r2SCAN+D3(BJ) run on Mo3S7TeW [Pm], Mo-site Bi (Bi_Mo) (site 2 of 3), 1 in 12 finished: a-axis length = 5.640 Å, unit-cell edge length b = 3.270 Å, c-axis lattice parameter = 12.65 Å, doped-site bond distance d_avg, averaged over the 6 nearest neighbours = 2.711 Å, change in cell volume per atom = 2.846 %
DFT (r2SCAN) run on PdPtSn [P-62m], Sn-site Bi (Bi_Sn) (next to 6 Pd and 3 Pt), 1 in 9 finished: a-axis length = 7.310 Å, c-axis lattice parameter = 3.416 Å, doped-site bond distance d_avg, averaged over the 9 nearest neighbours = 2.844 Å, change in cell volume per atom = 1.072 %